Computed values

We ran r²SCAN with hybrid band edges on Hf0.7Ga0.3O1.85/4H-SiC (remark: a learned potential made the glass; this method failed a lab check: barrier for electrons) and found that its electron barrier is 0.726 eV.